Calculated properties

r²SCAN predicts that an O atom (bonded to 2 In and 2 Zn; 3.06 Å from the defect) at interstitial H (charge -1; as H on metal; nearest metals Zn at 1.7 Å, Zn at 1.7 Å, Zn at 2.7 Å, In at 2.9 Å and Zn at 3.0 Å) in amorphous oxide with a metal composition of In:Ga:Zn = 1:1:2 (remark: such values missed their lab check; a learned potential made the glass; usually not the lowest form at this charge) has a C_Q(¹⁷O) of -3.58 MHz and an electric-field-gradient (EFG) asymmetry η of 0.64. RPBE on r2SCAN geometries predicts that one impact of a neutral 4 eV Xe atom on bare (111) face of Pt (incident at 45° from the normal, on a line that passes 1.34 Å from Pt at the top and 1.03 Å from Pt at the top, slab at 0 K, at the moment of the greatest force on the projectile) (remark: not checked against measurements; one trajectory, not a mean) has a potential energy with respect to the substrate at rest and the projectile at infinite separation of 2.54 eV. RPBE//r2SCAN+rVV10 gives the reaction AsH2C(CH3)3(g) → AsHC(CH3)3* + H* (dissociative adsorption) at the two atoms of one dimer (bare Ge and bare Ge) on Si(001)-(2×1) with all other surface sites capped by H (2.36 nm² cell) (remark: not checked against measurements) a binding energy before reaction (negative if bound) of -0.29 eV and a reaction energy from separated reactants to product of -0.95 eV. GGA-PBEsol gives GaN (wurtzite), Zn content 25% and Hf content 25% of cation sites (stress-free, one quasi-random Ga24Zn12Hf12N48 cell) (remark: not checked against measurements) a static relative permittivity εr normal to c at constant strain of 11.89 and a static dielectric tensor component ε33 at fixed strain of 16.95. transition-state theory on r2SCAN+rVV10 predicts that HfCl4 adsorbed on a full inhibitor layer of acetic acid (bound by AcOH → C2H3O* + O* + ½ H2; 3.9 per nm²), less one molecule per cell, on bare Mo(110) slab (1.54 nm² cell, gas at 10 Pa) (remark: not checked against measurements; with estimated vibrations) has a log10 θeq of the intact molecule at 250 °C, neglecting reactions of 0.0. r2SCAN+rVV10 gives Y/Ta co-doped tetragonal ZrO₂ (P42/nmc) with 6.25% Y and 6.25% Ta on the cation sites (clamped to the polar phase's (001) plane at -2% biaxial strain, in its own lowest orientation, one quasi-random Zr28Y2Ta2O64 cell) an effective coordination number (ECN) of Y of 7.8, an average first-shell bond length of Y of 2.304 Å, an effective coordination number (ECN) of Zr of 6.7, an average first-shell bond length of Zr of 2.148 Å, an effective coordination number (ECN) of Ta of 4.6 and an average first-shell bond length of Ta of 1.941 Å. ωB97M-V/SMD//B3LYP-D4 gives the Ga-O bond-breaking step in the aqueous H₃PO₄ etching of In, Ga, Zn or Sn oxide (e.g. IGZO or ITO, modeled by the Ga(OH)₂(H₂O)-OIn(OH)₂(H₂O) cluster) (3 further explicit waters, etchant at 1 mol/L, a path on which the metal first binds the new group) (remark: this method missed its lab check; includes the metal's uptake of water; the metal may hold too few waters; forms with a further bridge, which can be much lower, were left out) a relative electronic energy of the pre-reactive complex (separated reactants set to zero) of -141.7 kJ/mol, an electronic energy of TS1 (Ga–O bond formation and H transfer) relative to the separated reactants of -119.9 kJ/mol, an Eel(intermediate) − Eel(separated reactants) with the bond intact and a new non-H2O ligand on the metal of -171.1 kJ/mol, an electronic energy of the gallium–oxygen bond cleavage transition state (TS2) referenced to the infinitely separated reactants of -116.4 kJ/mol and an electronic energy of the post-reaction complex with respect to the separated reactants of -145.5 kJ/mol. RPBE + harmonic transition-state theory on rescaled r2SCAN geometries and vibrations predicts that C migration by the interstitial mechanism in IrSi (Pnma) (in the fastest direction, along [001]) (remark: not checked against measurements) has a common logarithm of the diffusion constant in m² s⁻¹ at 100 °C of -24.9, a common logarithm of the diffusion constant in m² s⁻¹ at 400 °C of -16.4, a common logarithm of the diffusion constant in m² s⁻¹ at 800 °C of -12.5, an activation energy for diffusion from the Arrhenius slope at 400 °C of 1.40 eV and a base-10 logarithm of the Arrhenius prefactor for diffusion in m²/s at 400 °C of -6.0.